Computed values

Cs2 Fe1 H6 Mg1 (P3̄m1, No. 164) was studied in SG4, where its modulus of rigidity (Hill average) equals 12.76 GPa, its Hill-averaged Young's modulus equals 31.84 GPa, its second-order elastic constant C11 equals 34.24 GPa, its second-order elastic constant C12 equals 14.09 GPa, its second-order elastic constant C13 equals -0.70 GPa and its second-order elastic constant C33 equals 108.7 GPa.
Ca1 Ga2 P4 Sr2 (P1, No. 1) was studied in MACE-MPA-0+D3(BJ) (machine-learned potential), where its modulus of rigidity (Hill average) equals 30.32 GPa, its Hill-averaged Young's modulus equals 77.44 GPa, its maximum zone-centre vibrational frequency of the computational cell equals 349.3 cm-1, its mixing energy relative to Sr₃Ga₂P₄ and Ca₃Ga₂P₄ in the C2/c structure equals 1.659 meV atom⁻¹, its isotropic Poisson ratio (VRH) equals 0.277 and its longitudinal wave velocity of the polycrystalline aggregate equals 5.100 km/s.
Within DFT (PBEsol), As4 Ga3 In3 P2 (Pm, No. 6) is found to have a modulus of rigidity (Hill average) of 35.01 GPa, a Hill-averaged Young's modulus of 89.20 GPa, a maximum zone-centre vibrational frequency of the computational cell of 329.5 cm-1, a mixing energy relative to In₃PAs₂ and Ga₃PAs₂ in the Pm structure of 21.75 meV atom⁻¹, an isotropic Poisson ratio (VRH) of 0.274 and a Vickers hardness (empirical model) of 5.287 GPa.
Within PET-MAD-S 1.6 (machine-learned potential), Bi1 S18 Sb3 Si6 (P3, No. 143) is found to have a modulus of rigidity (Hill average) of 6.26 GPa, a Hill-averaged Young's modulus of 16.90 GPa, a maximum zone-centre vibrational frequency of the computational cell of 562.1 cm-1 and an isotropic Poisson ratio (VRH) of 0.350.
CsRb4Br5 (I4/mmm) was studied in PET-OMat-S (machine-learned potential), where its modulus of rigidity (Hill average) equals 5.98 GPa, its Hill-averaged Young's modulus equals 15.31 GPa, its second-order elastic constant C11 equals 19.10 GPa, its second-order elastic constant C12 equals 11.23 GPa, its second-order elastic constant C13 equals 4.50 GPa and its second-order elastic constant C33 equals 25.99 GPa.
Within PET-OMAD-S+D3(BJ) (machine-learned potential), Cd2 S2 Te1 Zn1 (P3m1, No. 156) is found to have a modulus of rigidity (Hill average) of 15.78 GPa, a Hill-averaged Young's modulus of 43.38 GPa, a second-order elastic constant C11 of 79.30 GPa, a second-order elastic constant C12 of 43.06 GPa, a second-order elastic constant C13 of 42.94 GPa and a second-order elastic constant C33 of 107.8 GPa.
Within DFT (PBEsol), MnPbTeO6 (P312) (remark: not the ground state) is found to have a modulus of rigidity (Hill average) of 49.06 GPa, a Hill-averaged Young's modulus of 127.8 GPa, a second-order elastic constant C11 of 231.3 GPa, a second-order elastic constant C12 of 108.0 GPa, a second-order elastic constant C13 of 63.42 GPa and a second-order elastic constant C33 of 116.7 GPa.
Within MACE-MPA-0 (machine-learned potential), Ca1 Cr3 Ni3 P6 Sr2 (F222, No. 22) is found to have a modulus of rigidity (Hill average) of 30.14 GPa, a Hill-averaged Young's modulus of 78.52 GPa, a maximum zone-centre vibrational frequency of the computational cell of 299.2 cm-1, a mixing energy relative to SrCrNiP₂ and CaCrNiP₂ in the I4̄m2 structure of 8.766 meV atom⁻¹, an isotropic Poisson ratio (VRH) of 0.303 and a longitudinal wave velocity of the polycrystalline aggregate of 4.749 km/s.